First-principles data

We ran PET-OMat-S (machine-learned potential) on GeSi2O6 [C222, #21] ((100) biaxial strain, ε = +1%) and found that its elastic strain energy is 1.548 meV per atom and its ⟨σ_∥⟩ (tension positive) is 1.656 GPa.

When Hf2Nb3C2N3 [C2/m, #12] (shear strain of +4.5% between the [010] and [100] directions) is calculated with PET-OMat-S (machine-learned potential), the elastic strain energy is 14.25 meV per atom and the tangential stress is 8.642 GPa.